First-principles data

| Formula | Space group | Case | Method | Result |
|---|---|---|---|---|
| Ca2 Sb3 Sr3 | #193 | - | r2SCAN meta-GGA | lattice constant a 9.426 Å; lattice constant c 7.143 Å |
| VNi2Ga | I4/mmm | Nb substituting for V, 1 in 8 | DFT (PBEsol) | lattice constant a 4.064 Å; lattice constant c 5.750 Å; mean distance from the doped site to its 14 nearest neighbours 2.693 Å; change in volume per atom 1.340 % |
| Co4 Ir2 Mo1 Ta1 | #38 | - | r2SCAN meta-GGA | lattice constant a 4.230 Å; lattice constant b 5.327 Å; lattice constant c 9.128 Å |
| Ge2 Hf1 O8 Ti1 | #47 | S-on-O substitution (next to 1 Ge and 2 Ti), x_S = 3.12% | HSE06 hybrid DFT | lattice constant a 2.983 Å; lattice constant b 6.560 Å; lattice constant c 6.530 Å; mean distance from the doped site to its 3 nearest neighbours 2.238 Å; change in volume per atom 2.405 % |
| Ba1 O3 Ti1 | #11 | - | HSE06 hybrid DFT | lattice constant a 5.685 Å; lattice constant b 5.339 Å; lattice constant c 6.710 Å |
| Al4 In1 Rh5 | #123 | - | r2SCAN meta-GGA | lattice constant a 2.968 Å; lattice constant c 15.75 Å |
| In16 Mg1 Se15 | #156 | - | r²SCAN+rVV10 | lattice constant a 8.047 Å; lattice constant c 16.50 Å |
| Ti4Fe3Pd | P4/mmm | - | DFT (PBEsol) | lattice constant a 4.186 Å; lattice constant c 6.019 Å; density 7.330 g/cm³; mean distance to the nearest neighbour 2.559 Å; mean distance from Fe to its 8 nearest neighbours 2.565 Å |
| Co4PtNi3 | Pmma | Zn substituting for Ni (site 3 of 3), 1 in 12 | r2SCAN meta-GGA | lattice constant a 8.211 Å; lattice constant b 5.011 Å; lattice constant c 4.457 Å; mean distance from the doped site to its 12 nearest neighbours 2.583 Å; change in volume per atom 0.825 % |
| Ag2 O4 W1 | #58 | Mg-on-Ag substitution (site 3 of 4), site fraction 1/16 | r2SCAN meta-GGA | lattice constant a 6.219 Å; lattice constant b 10.11 Å; lattice constant c 11.85 Å; mean distance from the doped site to its 2 nearest neighbours 2.021 Å; change in volume per atom -1.618 % |
| TiV2Ir | F-43m | - | r2SCAN meta-GGA | lattice constant a 6.058 Å; density 10.22 g/cm³; mean distance to the nearest neighbour 2.623 Å; shortest distance between two atoms 2.623 Å |
| BaSr2CaTe4 | P2/m | - | r2SCAN meta-GGA | lattice constant a 8.236 Å; lattice constant b 4.755 Å; lattice constant c 8.243 Å |
| Cd2 Hg2 Mg1 Te5 | #8 | Zn-on-Hg substitution (site 1 of 2), site fraction 1/6 | r2SCAN meta-GGA | lattice constant a 15.26 Å; lattice constant b 4.615 Å; lattice constant c 11.27 Å; mean distance from the doped site to its 4 nearest neighbours 2.671 Å; change in volume per atom -1.434 % |
| B4 Ru1 W1 | #187 | - | r2SCAN meta-GGA | lattice constant a 2.919 Å; lattice constant c 7.487 Å; density 9.863 g/cm³; mean distance to the nearest neighbour 1.950 Å; shortest distance between two atoms 1.818 Å |
| Al2 Ga3 P3 Sb2 | #160 | - | r2SCAN meta-GGA | lattice constant a 4.056 Å; lattice constant c 49.85 Å; density 4.206 g/cm³; mean distance to the nearest neighbour 2.422 Å; shortest distance between two atoms 2.352 Å |
| Cr2 O4 Ti1 | #15 | - | HSE06 hybrid DFT | lattice constant a 8.021 Å; lattice constant b 8.051 Å; lattice constant c 11.16 Å |